r2SCAN ΔSCF on r2SCAN+rVV10 geometries gives an In atom (in C2H6In; bonded to 2 C, and to 2 P of the surface) of the adsorbed product of the step InMe3 → InMe2* + Me* on InP(110) (clean surface) (adsorbate coverage of 0.68 per nm²) (remark: not checked against measurements; the product may have lower forms) an In 3d5/2 CLS w.r.t. In bound to 3 C in gaseous Me3In of -1.14 eV, an initial-state In 3d5/2 CLS referenced to In bonded to 3 C in InMe3 vapor of 1.05 eV and a core-hole screening contribution to the In 3d5/2 BE shift, referenced to In bonded to 3 C in gaseous TMI of -2.19 eV.